Computed values

| Formula | Symmetry | Case | Theory | Remark | Energy relative to the FM-initialized state [meV per Mn atom] |
|---|---|---|---|---|---|
| ScMn2B6 | Immm, no. 71 | spin polarisation off | LDA | doubtful: it includes the strain energy of another functional's geometry | -56.55 |
| Pd8Mn | I4/mmm | spins alternating (101) planes | r2SCAN | doubtful: it includes the strain energy of another functional's geometry | 37.38 |
| CdMnSSe | Pmm2 | spins alternating (010) planes | HSE06 | doubtful: it includes the strain energy of another functional's geometry | 11.80 |
| MnPd2Al4 | R-3m, no. 166 | ferromagnetic (10-11) planes stacked antiferromagnetically | HSE06 | doubtful: it includes the strain energy of another functional's geometry | 97.85 |
| MnPdPtO6 | P-31c, no. 163 | ferromagnetic (0001) planes stacked antiferromagnetically | PBEsol+SOC | doubtful: it includes the strain energy of another functional's geometry | 0.83 |
| Ni2In-type Mn2Sn | P63/mmc | spins alternating (11-20) planes | r2SCAN-L | doubtful: it includes the strain energy of another functional's geometry | 73.37 |
| PbMn2F6 | P-31m | spins alternating (11-20) planes | optB88-vdW+U+SOC | doubtful: it includes the strain energy of another functional's geometry | -0.59 |
| Mn3Se4 | P63/m | spins alternating (0001) planes | SCAN | doubtful: it includes the strain energy of another functional's geometry | -24.35 |
| NaMnSi2O6 pyroxene | - | ferromagnetic (001) planes stacked antiferromagnetically | LAK | doubtful: it includes the strain energy of another functional's geometry | 3.14 |
| TaMnSe5 | P21/m | no spin | HSE06 | doubtful: it includes the strain energy of another functional's geometry | 2453 |
| BaLa2MnS5 | I4/mcm | no spin | HSE06 | doubtful: it includes the strain energy of another functional's geometry | 3585 |
| Mn2Pd3Ag4Au2 | C2/m, no. 12 | ferromagnetic (001) planes stacked antiferromagnetically | r2SCAN+rVV10 | doubtful: it includes the strain energy of another functional's geometry | 16.90 |